DFT results

Gd-doped polar orthorhombic HfO2 (Pca2₁) with Gd on 6.25% of cation sites and charge-compensating vacancies on 1.56% of O sites, film orientation (001), biaxial strain -2%, alloy model: one Hf30Gd2O63 SQS, domain state: single, tensor axes: 1 = long axis, 3 = P direction from the fluorite reference by DFT-LDA (remark: not checked against measurements) => stiffness matrix element C44 92 GPa, stiffness matrix element C55 96 GPa, stiffness matrix element C66 140 GPa
Ba-doped polar orthorhombic ZrO2 (Pca2₁) with Ba on 3.12% of cation sites and charge-compensating vacancies on 1.56% of O sites, film orientation (111), biaxial strain +3%, alloy model: one Zr31BaO63 SQS, domain state: single, tensor axes: 1 = long axis, 3 = P direction from the fluorite reference by DFT (PBEsol) (remark: not checked against measurements) => stiffness matrix element C44 64 GPa, stiffness matrix element C55 35 GPa, stiffness matrix element C66 71 GPa